DFT results

## Co₂Se₂Tl (space group I4/mmm)
hybrid DFT (HSE06) results
N(E) within ~0.2 eV of EF: 0.257 states/eV per atom
spin polarisation of the electronic states near the Fermi level: 2.72 %
highest spin moment of any atom: 2.176 μ_B
experiment: ordered moment 0.46 μB (for Co, incommensurate helical structure, moments in ab-plane, neutron diffraction)

## Ag₅AlLa₆ (space group Cmmm), (010) surface, 8.0 Å thick film
BLYP results
N(E) within ~0.2 eV of EF: 1.111 states/eV per atom

## Sc₃Se₂Si (space group Immm), (010) surface, 10.8 Å thick film
r²SCAN+D3(BJ)-ATM+SOC results
N(E) within ~0.2 eV of EF: 0.291 states/eV per atom

## Ga₃Nb₂Pt (space group P6₃/mmc), (10-10) surface, 8.9 Å thick film
hybrid DFT (HSE06) results
N(E) within ~0.2 eV of EF: 0.566 states/eV per atom

## AuScY₂ (space group Imm2), (010) surface, 12.7 Å thick film
DFT (r2SCAN) results
N(E) within ~0.2 eV of EF: 1.316 states/eV per atom

## MnSi₂, (001)-oriented slab, approx. thickness 15 Å, Ge instead of the outermost Si
DFT (r2SCAN) results
N(E) within ~0.2 eV of EF: 0.420 states/eV per atom
spin polarisation of the electronic states near the Fermi level: -39.09 %
highest spin moment of any atom: 2.458 μ_B

## Ge₂PtZr₂ (space group P4/mbm), (100) surface, 13.1 Å thick film
BEEF-vdW results
N(E) within ~0.2 eV of EF: 0.568 states/eV per atom

## Ta₆V₇ (space group R-3m), (10-11) surface, 12.8 Å thick film
DFT (r2SCAN) results
N(E) within ~0.2 eV of EF: 1.043 states/eV per atom

## Ag₃La₄Pd (space group P4/mmm), (110) surface, 10.6 Å thick film
DFT (r2SCAN) results
remark: doubtful
N(E) within ~0.2 eV of EF: 0.916 states/eV per atom

## GaRhZr₄ (space group I422), (100) surface, 9.9 Å thick film
hybrid DFT (HSE06) results
N(E) within ~0.2 eV of EF: 0.673 states/eV per atom

## Ga₂Ni₂Sr, (101)-oriented slab, about 12 Å thick, orientation given in the ordered crystal's axes, with silicon in place of the outermost gallium
HISS+SOC results
N(E) within ~0.2 eV of EF: 0.282 states/eV per atom

## GaIrSc (space group Pnma), (100) surface, 9.5 Å thick film
HISS results
N(E) within ~0.2 eV of EF: 0.517 states/eV per atom